Computed values

Ba7NbSi2N9 (space group P21/m)
functional: r2SCAN
density: 5.67 g/cm³
energy above competing phases: 45 meV/atom
cohesive energy: 4.95 eV/atom

ordered FeSe0.5S0.5 (space group P4mm), transition: Néel
functional: r2SCAN linear response, Monte Carlo
Néel temperature by linear response: 285 K

Ti3Pd3SiP2 (space group P-62m)
functional: r2SCAN
density: 7.08 g/cm³
energy above competing phases: 43 meV/atom
cohesive energy: 5.15 eV/atom
states at Fermi level: 0.62 per eV per atom

CrMoO4 (space group P-421m)
functional: HSE06
theoretical least direct gap: 1.64 eV

Zr2FeCoSb2 (space group I-42d)
functional: PBE
density: 7.80 g/cm³
energy above competing phases: -85 meV/atom
cohesive energy: 5.22 eV/atom
states at Fermi level: 0.47 per eV per atom

Hg5I2O4 (space group P-1)
functional: r2SCAN+D4
net magnetic moment: 0.00 μB per atom

Gd2MgNa2S5 (space group Cmcm)
functional: PBE
net magnetic moment: 0.00 μB per atom

GeS2 (space group Pm)
functional: PBE
density: 2.84 g/cm³
energy above competing phases: 95 meV/atom
cohesive energy: 3.53 eV/atom
states at Fermi level: 0.05 per eV per atom
lab value: GeS2 (phase not stated): density 3.01 g/cm³, cohesive energy 3.63 eV per atom (heats of formation)

F6MoNaTl2 (space group Fm-3m)
functional: r2SCAN
theoretical least direct gap: 1.72 eV

Ba2IrSe6Ta (space group Pnnm)
functional: r2SCAN+rVV10
net magnetic moment: 0.00 μB per atom

Al2B2CaO7 (space group P-6)
functional: r2SCAN
theoretical band gap: 5.31 eV

Ca2FeNbO6 (space group R3)
functional: r2SCAN+U
net magnetic moment: 0.00 μB per atom

Ba3Bi2TeO9 (space group P-3m1)
functional: HSE06
theoretical least direct gap: 3.33 eV
density: 7.35 g/cm³
energy above competing phases: 31 meV/atom

AuRb2Sb (space group Cmcm)
functional: PBE
formation energy: -0.50 eV per atom

KMnBr3 (space group Pnma)
functional: a study of an altermagnet's splitting in HSE06 (with r2SCAN+U+rVV10's k-mesh correction)
remark: from a coarse k-mesh
mean altermagnetic splitting in HSE06: 0.010 eV

NaCoGeO4 (space group Pm)
functional: a learned potential, on a structure that the potential relaxed and DFT didn't
volume by a learned potential, on a structure that it relaxed and DFT didn't: 9.20 Å³ per atom
formation energy by a learned potential, on a structure that it relaxed and DFT didn't: -1.731 eV per atom
energy above rivals by a learned potential, on a structure that it relaxed and DFT didn't: 73 meV per atom

LiVI3 (space group R3c)
functional: a test of r2SCAN+rVV10's magnetic order (no splitting calculated)
mean altermagnetic splitting in HSE06: 0.000 eV

Li3S4Sb (space group Pmn21)
functional: PBE
density: 2.51 g/cm³
energy above competing phases: -11 meV/atom
cohesive energy: 3.33 eV/atom

C2FeN2 (space group P-31m)
functional: LDA
volume: 11.6 Å³ per atom

Cl2NbSSe (space group Cm)
functional: r2SCAN+rVV10
net magnetic moment: 0.00 μB per atom

CsNiO2 (space group Fd-3m)
functional: r2SCAN+U
net magnetic moment: 0.00 μB per atom

La2MgMoO6 (space group P-1)
functional: r2SCAN+U
bulk modulus: 152 GPa

Na2O8S2Sr (space group R-3m)
functional: r2SCAN
volume: 12.2 Å³ per atom

ordered Na0.8Li0.2F (space group C2/m)
functional: r2SCAN
volume: 11.3 Å³ per atom